First-principles data

The (001) face of MoSn2O6 (molybdenum tin oxide) (P4_2/mnm, No. 136) (4.9 Å film) was studied in HSE06, where its largest on-site spin moment equals 0.166 μ_B.
Within PBEsol, a neutral bismuth-on-tellurium antisite defect (BiTe) in La2BiTe (lanthanum bismuth telluride) (I4_1/amd, No. 141) (32-atom cell, from the pure elements) is found to have an E_f of 1.07 eV.
Within WC, intermetallic Y3AuZn2 (P4/mmm, No. 123) is found to have a N(E) within ~0.2 eV of E_F of 0.827 states/eV per atom.
Within PBEsol, intermetallic TaTiCo5Ru (Pmm2, No. 25) is found to have a cell volume per atom of 11.9 Å^3/atom.
Within HSEsol, a neutral aluminum monovacancy (VAl) in intermetallic Ca2PdAl3 (R-3m, No. 166) (24-atom cell) is found to have a N(E) within ~0.4 eV of E_F of 0.395 states/eV per atom.
Within PBEsol, a (010)-oriented slab of intermetallic LuNi (about 8 Å thick) is found to have a workfunction of 3.75 eV.
Neutral K on the Rb site in RbKTl2Cl4 (P2/m, no. 10) (32-atom cell, from the pure elements) was studied in vdW-DF3-opt2 (remark: doubtful: it includes the strain energy of another functional's geometry), where its E_f equals 0.02 eV.
Within r2SCAN+rVV10, the (110) intermetallic Ti5In4Al surface (P4/mmm, No. 123) (8.3 Å film) (remark: doubtful: it includes the strain energy of another functional's geometry) is found to have a specific surface energy of 1.65 J/m².
Cl substituting for N in MoN (P63/mmc) (25% Cl) was studied in r2SCAN, where its N(E) within ~0.4 eV of E_F equals 0.483 states/eV per atom.
the (100) intermetallic Ti3TaW4 surface (Cmm2, No. 35) (7.9 Å film) was studied in PBEsol, where its specific surface energy equals 3.01 J/m².
Within N12, a substitutional indium impurity at the gallium site (InGa) in intermetallic HfCuGaAl (Pmmm, No. 47) (1 in 8) (remark: doubtful: it includes the strain energy of another functional's geometry) is found to have an energy of substitution of 0.96 eV.
Within SevenNet-l3i5 (machine-learned potential), a neutral potassium self-interstitial (K_i) in K2NaRhH6 (potassium sodium rhodium hydride) (P-3m1, No. 164) (30-atom cell, from the pure elements) is found to have an E_f of 0.70 eV.
Within HSE06, a substitutional tin impurity at the arsenic site (SnAs) (site 2 of 3) in As5 In6 N1 (Cm, No. 8) (1 in 15) (remark: doubtful) is found to have a net μ_spin per cell of 0.500 μ_B and a largest on-site spin moment of 0.135 μ_B.
A substitutional bismuth impurity at the cadmium site (BiCd) in CsGdCdSe3 (cesium gadolinium cadmium selenide) (Cmcm, No. 63) (1 in 6) was studied in mBEEF, where its net μ_spin per cell equals 41 μ_B and its largest on-site spin moment equals 6.818 μ_B.
A substitutional oxygen impurity at the carbon site (O_C) (next to 6 Ta) in Ta4VC5 (tantalum vanadium carbide) (I4/mmm, No. 139) (1 in 25) was studied in r2SCAN, where its lattice parameter a equals 3.129 Å, its c-axis lattice parameter equals 22.12 Å and its lattice volume change on a per-atom basis equals 0.575 %.
Within SevenNet-l3i5 (machine-learned potential), the (11-20) face of SrHgO2 (strontium mercury oxide) (R-3m, No. 166) (11.5 Å film) is found to have a specific surface energy of 0.46 J/m².
Within HSE06, Zr2In (Cmcm) is found to have a theoretical E_g of 0.00 eV.
A substitutional aluminum impurity at the tin site (AlSn) (next to 4 S and 2 Se) in Hf2 S7 Se1 Sn2 (Pm, No. 6) (1 in 4) was studied in PBEsol (remark: doubtful: it includes the strain energy of another functional's geometry), where its energy of substitution equals -1.05 eV.
intermetallic Ti5Pd (P4/mmm, No. 123) was studied in MS1, where its N(E) within ~0.2 eV of E_F equals 1.156 states/eV per atom.
Within r2SCAN, the (11-20) intermetallic Ru2CoNi2Al3 surface (R3m, No. 160) (10.2 Å film) is found to have a theoretical E_g of 0.00 eV.
Within optB88-vdW, a neutral germanium monovacancy (VGe) (next to 6 Pt and 1 Ru) in RuPt4NiGe4 (ruthenium platinum nickel germanide) (Amm2, No. 38) (30-atom cell, from the pure elements) (remark: doubtful: it includes the strain energy of another functional's geometry) is found to have an E_f of 1.83 eV.
A neutral Se-on-P antisite in AlPSe3 (C2/m) (30-atom cell) was studied in HSE06+D3(BJ) (remark: doubtful), where its theoretical maximum gap around the Fermi energy equals 0.757 eV.
A substitutional cadmium impurity at the magnesium site (CdMg) in intermetallic SrMgAl4 (P-3m1, No. 164) (1 in 9) was studied in r2SCAN (remark: doubtful), where its N(E) within ~0.4 eV of E_F equals 0.468 states/eV per atom.
Within r2SCAN+SOC, the (110) face of HgF2 (mercury fluoride) (Fm-3m, No. 225) (3.9 Å film) (remark: doubtful: it includes the strain energy of another functional's geometry) is found to have a specific surface energy of 0.45 J/m².